First-principles data

Zr5Y (Amm2) by r2SCAN => elastic stiffness C11 151 GPa, elastic stiffness C12 52.4 GPa, elastic stiffness C13 49.8 GPa, elastic stiffness C22 149 GPa, elastic stiffness C23 46.7 GPa, elastic stiffness C33 141 GPa
YLa3Ba3Te8 (R-3m) by r2SCAN+rVV10 => electronic density of states N(EF) with SO coupling 0.36 per eV per atom
RuCrO4 (I41md) by r2SCAN+U => shear modulus 89.8 GPa, E-modulus 238 GPa, Poisson's ratio 0.32, mass per unit volume 5.86 g/cm^3, B 223 GPa, A^U 4.0
Co6Ga5Al (Cmmm) by r2SCAN => calculated band gap 0.0 eV
Ca2GeSe3 (Immm) by r2SCAN+rVV10 => elastic stiffness C44 25.1 GPa, elastic stiffness C55 59.9 GPa, elastic stiffness C66 25.1 GPa
Mo2Cr (Cmcm) by r2SCAN => K0 210 GPa
Ni3O2(BO3) (Pbam) by HSE06 => calculated band gap 0.9 eV
PdNi4N (C2/c) by r2SCAN => plasma frequency ωp 2.39 eV, root-mean-square Fermi velocity 1.69 ×10⁵ m/s, figure of merit ρ0λ 16.0 ×10⁻¹⁶ Ω m², plasma frequency along the direction where it is lowest 1.93 eV, maximum Drude plasma frequency 2.68 eV, ρλ product along the best axis 13.3 ×10⁻¹⁶ Ω m²
In3Co2Sc3 (P-62m) by r2SCAN => volume 19 A^3/atom
KNa3Au2P2 (Pm) by HSE06 => calculated smallest valence-to-conduction band separation at the same k-point 1.16 eV, calculated electronic band gap Eg with SOC included 0.87 eV, calculated lowest direct bandgap including spin-orbit interaction 1.09 eV
La2GeSe (P4/mmm) by r2SCAN+rVV10 => DOS at EF 0.23 per eV per atom
K2NHS2O7 (P21/c) by r2SCAN => hole mass along the b-axis 7.0 mₑ, c-axis hole mass mh,c 15 mₑ
Mo4W2VNb2 (C2/m) by r2SCAN => optical reflectivity R at 450 nm 58 %, optical reflectivity R at 550 nm 58 %, optical reflectivity R at 633 nm 60 %, optical reflectivity R at 650 nm 61 %
Bi4Au3Gd3 (I-43d) by r2SCAN+rVV10 => energy above hull (E_hull) 0.0 meV atom⁻¹, cohesive energy per atom 4.22 eV atom⁻¹, mass per unit volume 12.24 g/cm^3, SOC-corrected formation energy -0.746 eV atom⁻¹
Pt2RbSe3 (R-3m) by r2SCAN+rVV10 => average Bader volume of Rb 28.2 Å3, average Bader volume of Pt 21.3 Å3, average Bader volume of Se 28.8 Å3
In4Cu2Sr3 (C2/m) by r2SCAN => optical reflectivity R at 450 nm 45 %, optical reflectivity R at 550 nm 61 %, optical reflectivity R at 633 nm 65 %, optical reflectivity R at 650 nm 65 %